Simulation summary

* NbRh5Zn4 [P4/mmm]: DFT (r2SCAN) formation energy -0.47 eV per atom
* Rh2CrGe [P4/mmm]: DFT (r2SCAN) formation energy -0.36 eV per atom
* NaTlCeCl6 [P-31c]: r2SCAN+rVV10 formation energy -2.02 eV per atom
* Hf5PdSb3 [P63/mcm]: DFT (r2SCAN) formation energy -0.61 eV per atom
* AgZnF4 [P21/c]: DFT (r2SCAN) formation energy -1.93 eV per atom
* Ag2Ni2RhO6 [C2/m]: r2SCAN+U formation energy -0.78 eV per atom
* ordered Mg0.5Zn0.5Rh [P4/mmm]: DFT (r2SCAN) formation energy -0.46 eV per atom
* Ni15Zn4Sb [P4/mmm]: DFT (r2SCAN) formation energy -0.10 eV per atom
* ScAm2TaO7 [Imma]: DFT (r2SCAN) formation energy -3.43 eV per atom
* Li4Ge2F [Cmmm]: DFT (r2SCAN) formation energy -1.12 eV per atom
* C22H18CuN2O18Yb2 [P-1]: r2SCAN+rVV10 formation energy -0.83 eV per atom
* Rb2VSe2S [C2/m]: r2SCAN+rVV10 formation energy -1.30 eV per atom
* La5IrS4 [I4/mmm]: r2SCAN+rVV10 formation energy -2.10 eV per atom
* Am(CN2)Cl [P21/m]: DFT (r2SCAN) formation energy -1.14 eV per atom
* Y2CoSi3 [Fmmm]: DFT (r2SCAN) formation energy -0.77 eV per atom
* Sr2RhSbO6 [P21/c]: DFT (r2SCAN) formation energy -2.13 eV per atom
* SrAu2ZnAl [I-4m2]: DFT (r2SCAN) formation energy -0.62 eV per atom
* C14H16N2O2 [C2/c]: r2SCAN+rVV10 formation energy -0.15 eV per atom
* NaLiUBr6 [P-31c]: r2SCAN+U formation energy -1.69 eV per atom
* SrMg4Si3 [P4/mmm]: DFT (r2SCAN) formation energy -0.32 eV per atom
* Sn2Ta2O7 [Fd-3m]: DFT (r2SCAN) formation energy -2.36 eV per atom
* Rh2IrAl3 [P4/mmm]: DFT (r2SCAN) formation energy -1.13 eV per atom
* C18H24N4O8S2 [P-1]: r2SCAN+rVV10 formation energy -0.39 eV per atom
* Sr2MgRh2 [P4/mbm]: DFT (r2SCAN) formation energy -0.23 eV per atom
* HfRhZn11 [C2/m]: DFT (r2SCAN) formation energy -0.19 eV per atom
* Sr2MgIr2Ga [Ibam]: DFT (r2SCAN) formation energy -0.42 eV per atom
* Y5SnSi2 [I4/mcm]: DFT (r2SCAN) formation energy -0.80 eV per atom
* FeCo2 [C2/m]: DFT (r2SCAN) formation energy -0.11 eV per atom
* Sr8La [I4/mmm]: DFT (r2SCAN) formation energy 0.05 eV per atom
* LaAuGa2 [Cmcm]: DFT (r2SCAN) formation energy -0.79 eV per atom
* ScMnFeSi2 [I-4m2]: DFT (r2SCAN) formation energy -0.57 eV per atom
* Mg3Ni2Sn2 [R-3m]: DFT (r2SCAN) formation energy -0.20 eV per atom